Calculations on an In atom (bonded to 6 O; 3.02 Å from the defect) at an O vacancy holding two H (charge +2; as one H on metal and a hydroxyl; the missing O was bonded to 2 Ga and 1 Zn; nearest metals Ga at 1.9 Å, Ga at 1.9 Å, Zn at 2.6 Å, In at 3.6 Å and Ga at 3.8 Å) in amorphous InGaZnO4 of low density (5.24 g/cm³) with r²SCAN (remark: not checked against measurements; a learned potential made the glass; without the cell's charged background, about 0.2 eV higher per unit of positive charge; with the core hole its sign may differ) yield an In 1s binding energy shift in the initial-state approximation, relative to the In mean in the pristine film of -0.42 eV and an initial-state In 1s core-level binding energy shift relative to the same atom in the defect-free structure of -0.21 eV.